Calculated properties

UCoAl$_4$ (P-62m, hexagonal), +2% uniaxial strain along [0001] | PBEsol | density of states within about 0.4 eV of the Fermi level 1.169 states/eV per atom | spin polarisation near the Fermi level 45.90 % | largest spin moment on one atom 1.423 μB | energy relative to the unstrained cell 3.361 meV/atom | uniaxial stress, positive in tension 3.337 GPa
C6H8N2Te2 (P21/c), at 4.5 GPa | r2SCAN+D3(BJ)-ATM | density of states within about 0.4 eV of the Fermi level 0.088 states/eV per atom
Nb$_{16}$CuPt (Cmmm, orthorhombic), +2.4% biaxial strain in the (010) plane, other dimensions held | PBEsol | density of states within about 0.4 eV of the Fermi level 1.032 states/eV per atom | energy relative to the unstrained cell 23.94 meV/atom | mean in-plane stress, positive in tension 8.744 GPa
ScMnGe (Pnma, orthorhombic) | PBEsol | density of states within about 0.4 eV of the Fermi level 0.812 states/eV per atom | largest spin moment on one atom 2.491 μB